Computed values

When P21/c Hf$_{0.5}$Zr$_{0.5}$O$_2$ with 3.12% of the cations replaced by Ge (stress-free, one quasi-random Zr16Hf15GeO64 cell) is calculated with DFT-r2SCAN, the direction-averaged clamped-strain static permittivity is 19.0, the lowest principal static dielectric constant at constant strain is 15.9, the middle principal static relative permittivity at fixed strain is 19.5 and the maximum principal value of the clamped static dielectric tensor (constant strain) is 21.6.
When HfO$_2$ (polar orthorhombic Pca2₁) doped with La on 6.25% of the cation sublattice and charge-balanced by vacancies on 1.56% of O sites ((001) film at -1% biaxial strain, one quasi-random Hf30La2O63 cell) is calculated with DFT-PBEsol (remark: not checked against measurements), the direction-averaged clamped-strain static permittivity is 22.5, the static dielectric constant perpendicular to the film plane at constant strain is 23.6, the direction-averaged optical permittivity is 5.12, the static k value along the long a-axis at fixed strain is 20.1, the static dielectric constant along b at fixed strain is 23.7 and the ε$_{cc}$(0) at fixed strain, c being the polar axis is 23.6.
When rutile TiO2 with 1 Ce for Ti in 8 formula units (stress-free, space group Cm, the ideal rutile cell's axes a ≤ b, single domain at 0 K and fixed strain) is calculated with DFT-PBEsol (remark: the same calculation in r2SCAN+rVV10 missed its lab check; functionals disagree on how polar it is; the cell is polar, so this may be a frozen ferroelectric's response; undoped rutile TiO2 comes out much too soft), the average static dielectric constant is 89.6, the a-axis static dielectric constant is 60.7, the static permittivity ε$_b$ is 60.7 and the static permittivity ε$_c$ is 148.
When polar Pca2₁ HfO$_2$ with cation-site fractions of 3.12% La and 3.12% Ta (stress-free, one quasi-random Hf30LaTaO64 cell) is calculated with DFT-r2SCAN, the direction-averaged clamped-strain static permittivity is 22.7, the static k value along the long a-axis at fixed strain is 19.9, the static dielectric constant along b at fixed strain is 24.9 and the ε$_{cc}$(0) at fixed strain, c being the polar axis is 23.1.
We ran DFT (LDA) on Hf$_{0.5}$Zr$_{0.5}$O$_2$ in the polar orthorhombic Pca2_1 structure with Gd replacing 3.12% and Sc replacing 3.12% of the cations, charge-balanced by vacancies on 1.56% of the O sites (stress-free, one quasi-random Hf15Zr15GdScO63 cell) and found that its direction-averaged clamped-strain static permittivity is 23.4, its static k value along the long a-axis at fixed strain is 20.3, its static dielectric constant along b at fixed strain is 24.7 and its ε$_{cc}$(0) at fixed strain, c being the polar axis is 25.3.
We ran DFT-PBEsol on an anatase TiO$_2$ supercell of 8 formula units with 1 Zn and 2 Sb substituting for Ti (lowest arrangement found, stress-free, space group P2, the ideal anatase cell's axes a ≤ b, single domain at 0 K and fixed strain) (remark: the same calculation in r2SCAN+rVV10 missed its lab check) and found that its average static dielectric constant is 28.5, its a-axis static dielectric constant is 32.9, its static permittivity ε$_b$ is 32.9 and its static permittivity ε$_c$ is 19.6.
When 6.25 cat.% Al-doped monoclinic (P21/c) HfO$_2$ with charge-compensating vacancies on 1.56% of the oxygen sites and the dopants filling consecutive cation planes perpendicular to the c axis of the polar phase (stress-free, Hf30Al2O63 cell) is calculated with DFT (LDA), the direction-averaged clamped-strain static permittivity is 18.2, the lowest principal static dielectric constant at constant strain is 15.1, the middle principal static relative permittivity at fixed strain is 19.2 and the maximum principal value of the clamped static dielectric tensor (constant strain) is 20.5.
When perovskite SrHfO$_3$ (1 V_Sr + 2 H_i, 8-f.u. supercell) (lowest arrangement found, stress-free, space group Pm, pseudocubic axes a ≤ b ≤ c, single domain at 0 K and fixed strain) is calculated with r2SCAN+rVV10 with PBEsol's Born charges and ε∞ (remark: this method missed its lab check), the average static dielectric constant is 25.8, the a-axis static dielectric constant is 26.8, the static permittivity ε$_b$ is 25.2 and the static permittivity ε$_c$ is 25.4.